{"compound": "monoclinic La₃YNi₄", "space_group": "Cm, No. 8", "method": "PBEsol", "polycrystalline longitudinal elastic wave velocity vl [km s⁻¹]": 3.565, "transverse acoustic velocity vT in polycrystalline form [km s⁻¹]": 1.611, "elastic Debye temperature θD [K]": 196.0}